gas-phase dissociative electron attachment e⁻ + BMe3(PMe3) → BMe2(PMe3) + CH3⁻ by PBE0-D3(BJ)//ωB97X-D3(BJ) (remark: not checked against measurements) → minimum energy thermochemically required for the reaction at 0 K 3.55 eV
reaction MnH(CO)4(g) + e⁻ → MnH(CO)3⁻(g) + CO(g) by CCSD(T)//ωB97X-D3(BJ) (remark: not checked against measurements; some of this molecule's thresholds have a large triples correction) → minimum energy thermochemically required for the reaction at 0 K 0.16 eV
gas-phase dissociative ionization e⁻ + InMe(NHtBu) → In(NHtBu) + CH3⁺ + 2 e⁻ by CCSD(T)//ωB97X-D3(BJ) (remark: not checked against measurements) → minimum energy thermochemically required for the reaction at 0 K 10.55 eV
the gas-phase dissociative electron attachment e⁻ + In(NH2)(NHtBu)2 → In(NHtBu)2⁻ + NH2 by PBE0-D3(BJ)//ωB97X-D3(BJ) (remark: not checked against measurements) → minimum energy thermochemically required for the reaction at 0 K 1.04 eV
gas-phase dissociative ionization e⁻ + LaCp2(SiH3) → LaCp(SiH3)⁺ (rearranged) + Cp + 2 e⁻ by r2SCAN-D4//ωB97X-D3(BJ) (remark: not checked against measurements) → minimum energy thermochemically required for the reaction at 0 K 9.14 eV
dissociative attachment Pd(OH)(CH3C(NCH3)2) + e⁻ → Pd(OH) + CH3C(NCH3)2⁻ in the gas phase, Me-amd: N,N'-dimethylacetamidinato by ωB97M-V//ωB97X-D3(BJ) (remark: not checked against measurements) → minimum energy thermochemically required for the reaction at 0 K 0.88 eV
gas-phase dissociative ionization e⁻ + Si(NMe2)2(OMe) → Si(NMe2)(OMe) + NMe2⁺ (rearranged) + 2 e⁻ by CCSD(T)//ωB97X-D3(BJ) (remark: not checked against measurements) → minimum energy thermochemically required for the reaction at 0 K 7.62 eV
gas-phase dissociative ionization e⁻ + InMe2(NMe3) → InMe2 + NMe3⁺ + 2 e⁻ by CCSD(T)//ωB97X-D3(BJ) (remark: not checked against measurements) → minimum energy thermochemically required for the reaction at 0 K 8.58 eV
the gas-phase dissociative ionization e⁻ + AsMe2(tBu) → AsMe(tBu)⁺ + CH3 + 2 e⁻ by ωB97M-V//ωB97X-D3(BJ) (remark: not checked against measurements) → minimum energy thermochemically required for the reaction at 0 K 10.03 eV
gas-phase dissociative ionization e⁻ + MoCpCl(CO) → MoCp(CO) + Cl⁺ + 2 e⁻ by CCSD(T)//ωB97X-D3(BJ) (remark: not checked against measurements; some of this molecule's thresholds have a large triples correction; a ground state's spin is unsure) → minimum energy thermochemically required for the reaction at 0 K 17.36 eV
the gas-phase dissociative electron attachment e⁻ + Ge(dmae)2 → Ge(dmae) + dmae⁻, dmae: 2-dimethylaminoethoxo by PBE0-D3(BJ)//ωB97X-D3(BJ) (remark: not checked against measurements) → minimum energy thermochemically required for the reaction at 0 K 2.27 eV
gas-phase ion-pair formation e⁻ + Zr(NHtBu)(OMe)3 → Zr(NHtBu)(OMe)2⁺ (rearranged) + OCH3⁻ + e⁻ by r2SCAN-D4//ωB97X-D3(BJ) (remark: not checked against measurements) → minimum energy thermochemically required for the reaction at 0 K 8.76 eV
electron-induced cleavage of a free Co(CO)2(NO)(OH2) molecule into neutral Co(CO)(NO)(OH2), the CO⁺ fragment ion and 2 outgoing electrons by CCSD(T)//ωB97X-D3(BJ) (remark: not checked against measurements; some of this molecule's thresholds have a large triples correction) → minimum energy thermochemically required for the reaction at 0 K 15.28 eV
ion-pair production in the gas phase (e + SeH(NiPr2) → Se(NiPr2)⁺ + H⁻ + e) by B2GP-PLYP-D3(BJ)//ωB97X-D3(BJ) (remark: not checked against measurements) → minimum energy thermochemically required for the reaction at 0 K 9.17 eV
gas-phase ion-pair formation e⁻ + Sn(iPr)(NMe2) → Sn(iPr)⁻ + NMe2⁺ (rearranged) + e⁻ by CCSD(T)//ωB97X-D3(BJ) (remark: not checked against measurements) → minimum energy thermochemically required for the reaction at 0 K 7.51 eV
the gas-phase dissociative ionization e⁻ + WOCl4(py) → WOCl3(py)⁺ + Cl + 2 e⁻, py: pyridine by PBE0-D3(BJ)//ωB97X-D3(BJ) (remark: not checked against measurements) → minimum energy thermochemically required for the reaction at 0 K 9.77 eV
gas-phase dissociative ionization e⁻ + Hf(NiPr2)(OMe)3 → Hf(NiPr2)(OMe)2⁺ (rearranged) + OCH3 + 2 e⁻ by B2GP-PLYP-D3(BJ)//ωB97X-D3(BJ) (remark: not checked against measurements) → minimum energy thermochemically required for the reaction at 0 K 10.43 eV
the gas-phase dissociative electron attachment e⁻ + AsMe2(OSiMe3) → AsMe2⁻ + OSiMe3 by r2SCAN-D4//ωB97X-D3(BJ) (remark: not checked against measurements) → minimum energy thermochemically required for the reaction at 0 K 2.97 eV
the gas-phase dissociative ionization e⁻ + CuF(hfac) → Cu(hfac)⁺ + F + 2 e⁻, hfac: hexafluoroacetylacetonato by PBE0-D3(BJ)//ωB97X-D3(BJ) (remark: not checked against measurements) → minimum energy thermochemically required for the reaction at 0 K 12.37 eV
gas-phase ion-pair production with cation rearrangement (e⁻ + GaCl2(NC4H8) → GaCl2⁻ + NC4H8⁺ + e⁻), ligand: pyrrolidino by CCSD(T)//ωB97X-D3(BJ) (remark: not checked against measurements) → minimum energy thermochemically required for the reaction at 0 K 5.41 eV
gas-phase ion-pair formation e⁻ + Si(NMe2)3(OH) → Si(NMe2)2(OH)⁻ + NMe2⁺ (rearranged) + e⁻ by r2SCAN-D4//ωB97X-D3(BJ) (remark: not checked against measurements) → minimum energy thermochemically required for the reaction at 0 K 8.94 eV
gas-phase ion-pair formation e⁻ + Mo(PhEt) → Mo⁻ + PhEt⁺ + e⁻, PhEt: ethylbenzene by CCSD(T)//ωB97X-D3(BJ) (remark: not checked against measurements; some of this molecule's thresholds have a large triples correction) → minimum energy thermochemically required for the reaction at 0 K 9.43 eV
gas-phase ion-pair formation e⁻ + As(NEt2)2(OH) → As(NEt2)(OH)⁻ + NEt2⁺ (rearranged) + e⁻ by ωB97M-V//ωB97X-D3(BJ) (remark: not checked against measurements) → minimum energy thermochemically required for the reaction at 0 K 6.71 eV